DFT results

C4 Ta1 V3 in P-6m2, with the lattice vectors of TaNb3C4 / DFT-PBE / mean distance to the closest neighbouring atom 2.114 angstrom / avg. NN distance at the V site (5 neighbors) 2.161 angstrom
lanthanum oxide in P-3m1, with the lattice vectors of Y2O3 / DFT-PBE / mean distance to the closest neighbouring atom 2.297 angstrom / avg. NN distance at the La site (7 neighbors) 2.387 angstrom
ordered AgCl0.5Br0.5 in R-3m, +3% (0001) biaxial strain, out-of-plane dimension fixed / DFT-PBE / mean distance to the closest neighbouring atom 2.905 angstrom / shortest center-to-vertex distance in the Cl coordination polyhedron 2.890 angstrom / distance from Cl to its farthest first-shell neighbor 2.890 angstrom
Re2 Y1 in P63/mmc, with the lattice vectors of ZrRe2 / DFT-PBE / mean distance to the closest neighbouring atom 2.766 angstrom / avg. NN distance at the Y site (16 neighbors) 3.137 angstrom
Nb1 Se1 Te1, sheet / DFT-PBEsol / mean distance to the closest neighbouring atom 2.647 angstrom / vertical distance between the top and bottom atoms 3.486 angstrom / length of lattice vector a 3.526 angstrom / avg. NN distance at the Te site (3 neighbors) 2.790 angstrom
Hf1 O6 Sn1 Sr2 in Fm-3m, under an applied pressure of 3 GPa / DFT-r2SCAN (remark: doubtful) / mean distance to the closest neighbouring atom 2.197 angstrom
Cd5 Mg1 S6 in P31m, uniaxial strain ∥ [0001]: +3%, transverse dimensions constant / DFT-r2SCAN / mean distance to the closest neighbouring atom 2.529 angstrom / shortest center-to-vertex distance in the Mg coordination polyhedron 2.472 angstrom / distance from Mg to its farthest first-shell neighbor 2.488 angstrom
C5 Ti8 in R-3m, +1% (11-20) biaxial strain, out-of-plane dimension fixed / DFT-PBEsol / mean distance to the closest neighbouring atom 2.104 angstrom / shortest center-to-vertex distance in the C coordination polyhedron 2.092 angstrom / distance from C to its farthest first-shell neighbor 2.169 angstrom
indium sulfide, sheet, with the lattice vectors of Sb2S3 / DFT-PBEsol / mean distance to the closest neighbouring atom 2.466 angstrom / vertical distance between the top and bottom atoms 4.309 angstrom / mean first-shell distance at the In site 2.544 angstrom
lithium indium oxide in P3m1, with the lattice vectors of LiGaO2 / DFT-PBE / mean distance to the closest neighbouring atom 1.879 angstrom / avg. NN distance at the In site (4 neighbors) 2.029 angstrom
HfVO4 in Cmmm, +3% biaxial strain in the (001) plane, other dimensions held / DFT-PBEsol / mean distance to the closest neighbouring atom 1.994 angstrom / shortest center-to-vertex distance in the V coordination polyhedron 1.977 angstrom / distance from V to its farthest first-shell neighbor 1.985 angstrom
Mo1 Re1 S2 Se2 in Cm, +3% (100) biaxial strain, out-of-plane dimension fixed / PBE+D3(BJ) / mean distance to the closest neighbouring atom 2.433 angstrom / shortest center-to-vertex distance in the Se coordination polyhedron 2.540 angstrom / distance from Se to its farthest first-shell neighbor 2.605 angstrom
In1 Sb1 Te3, sheet / DFT-PBE / mean distance to the closest neighbouring atom 2.987 angstrom / vertical distance between the top and bottom atoms 7.289 angstrom / length of lattice vector a 4.272 angstrom / cell length b 7.405 angstrom / avg. NN distance at the In site (6 neighbors) 3.054 angstrom
C6 Nb3 Ta2 Ti1 in Pm, uniaxial strain ∥ [010]: -3.6%, transverse dimensions constant / DFT-r2SCAN / mean distance to the closest neighbouring atom 2.177 angstrom / shortest center-to-vertex distance in the Ta coordination polyhedron 2.176 angstrom / distance from Ta to its farthest first-shell neighbor 2.237 angstrom
SnSTe, sheet, on the lattice of MoSTe / DFT-PBE / mean distance to the closest neighbouring atom 2.816 angstrom / vertical distance between the top and bottom atoms 5.709 angstrom / avg. NN distance at the Sn site (6 neighbors) 2.954 angstrom
Hf1 Mo1 O8 Ti1 W1 in Pmmm, +2% (100) biaxial strain, out-of-plane dimension fixed / DFT-PBE / mean distance to the closest neighbouring atom 2.038 angstrom / shortest center-to-vertex distance in the Mo coordination polyhedron 2.075 angstrom / distance from Mo to its farthest first-shell neighbor 2.121 angstrom
Ga1 O6 Sc3 in R3, uniaxial strain ∥ [1-100]: +3.6%, transverse dimensions constant / DFT (LDA) / mean distance to the closest neighbouring atom 2.014 angstrom / shortest center-to-vertex distance in the Sc coordination polyhedron 2.032 angstrom / distance from Sc to its farthest first-shell neighbor 2.215 angstrom
β-antimony tetroxide, uniaxial strain ∥ [001]: +1.6%, transverse dimensions constant / DFT-PBEsol / mean distance to the closest neighbouring atom 2.011 angstrom / shortest center-to-vertex distance in the Sb coordination polyhedron 1.996 angstrom / distance from Sb to its farthest first-shell neighbor 2.231 angstrom
In5Sb4As in R3m, +3% uniaxial strain along [0001], other dimensions held / DFT-PBEsol / mean distance to the closest neighbouring atom 2.790 angstrom / shortest center-to-vertex distance in the As coordination polyhedron 2.683 angstrom / distance from As to its farthest first-shell neighbor 2.751 angstrom
In1 N1 P1 Sc1 in P3m1, +2.25% (0001) biaxial strain, out-of-plane dimension fixed / DFT-PBE / mean distance to the closest neighbouring atom 2.308 angstrom / shortest center-to-vertex distance in the N coordination polyhedron 2.226 angstrom / distance from N to its farthest first-shell neighbor 2.284 angstrom
L12 VIr3, with the lattice vectors of TaIr3 / DFT-PBEsol / mean distance to the closest neighbouring atom 2.746 angstrom / avg. NN distance at the V site (12 neighbors) 2.746 angstrom
Fe1 Zn13 in C2/m, +1.5% (001) biaxial strain, out-of-plane dimension fixed / DFT-r2SCAN / mean distance to the closest neighbouring atom 2.553 angstrom / shortest center-to-vertex distance in the Fe coordination polyhedron 2.514 angstrom / distance from Fe to its farthest first-shell neighbor 2.588 angstrom
Sc2ZnSn in P4/mmm, on the lattice of Sc2ZnPb / DFT-PBEsol / mean distance to the closest neighbouring atom 2.958 angstrom / avg. NN distance at the Sn site (14 neighbors) 3.230 angstrom
W3MoB8 in P3m1, +3.38% shear strain between [11-20] and [1-100] / DFT-PBE / mean distance to the closest neighbouring atom 1.929 angstrom / shortest center-to-vertex distance in the W coordination polyhedron 2.216 angstrom / distance from W to its farthest first-shell neighbor 2.399 angstrom
Ag1 Au1 Mg1 Sn1 in F-43m, with the lattice vectors of LiMgAuSn / DFT-PBEsol / mean distance to the closest neighbouring atom 2.857 angstrom / avg. NN distance at the Ag site (8 neighbors) 2.857 angstrom
Br1 N1 Pb2 in R-3m, with the lattice vectors of Pb2NI / DFT-r2SCAN / mean distance to the closest neighbouring atom 2.835 angstrom / avg. NN distance at the Br site (6 neighbors) 3.404 angstrom
Ga1 In3 Se2 Te2 in P3m1, -3.6% (0001) biaxial strain, out-of-plane dimension fixed / PBE+D3(BJ) / mean distance to the closest neighbouring atom 2.660 angstrom / shortest center-to-vertex distance in the In coordination polyhedron 2.601 angstrom / distance from In to its farthest first-shell neighbor 2.786 angstrom
ordered Sn0.5Si0.5O2 in Cmmm, +3% (001) biaxial strain, out-of-plane dimension fixed / DFT-PBEsol / mean distance to the closest neighbouring atom 1.878 angstrom / shortest center-to-vertex distance in the Si coordination polyhedron 1.825 angstrom / distance from Si to its farthest first-shell neighbor 1.877 angstrom
ordered W0.5Mo0.5Se2, sheet / DFT (LDA) / mean distance to the closest neighbouring atom 2.508 angstrom / vertical distance between the top and bottom atoms 3.330 angstrom / length of lattice vector a 3.252 angstrom / cell length b 5.633 angstrom / avg. NN distance at the Se site (3 neighbors) 2.509 angstrom
cubic lanthanum aluminate, uniaxial strain ∥ [110]: +2%, transverse dimensions constant / DFT-PBE / mean distance to the closest neighbouring atom 2.072 angstrom / shortest center-to-vertex distance in the La coordination polyhedron 2.696 angstrom / distance from La to its farthest first-shell neighbor 2.750 angstrom
zinc-blende ZnS in F-43m, +1.5% (110) biaxial strain, out-of-plane dimension fixed / DFT-PBEsol / mean distance to the closest neighbouring atom 2.340 angstrom / shortest center-to-vertex distance in the S coordination polyhedron 2.340 angstrom / distance from S to its farthest first-shell neighbor 2.347 angstrom
ordered HgS0.75Te0.25 in I-42m, +2.4% (001) biaxial strain, out-of-plane dimension fixed / DFT-PBEsol / mean distance to the closest neighbouring atom 2.627 angstrom / shortest center-to-vertex distance in the Te coordination polyhedron 2.796 angstrom / distance from Te to its farthest first-shell neighbor 2.823 angstrom